{"compound": "Ho5Sb3", "space_group": "P63/mcm", "method": "r2SCAN+rVV10", "shear elastic modulus [GPa]": 43.4, "elastic modulus [GPa]": 110, "Poisson's ratio": 0.26, "ρ [g/cm^3]": 9.35, "hydrostatic bulk modulus [GPa]": 75.8, "universal anisotropy index A^U": 0.11}
{"compound": "LuV2O6", "space_group": "P-1", "method": "r2SCAN+U", "m_h at 2° to [001] [m_0]": 7.9, "hole mass m_h at 36° off the b-axis [m_0]": 26}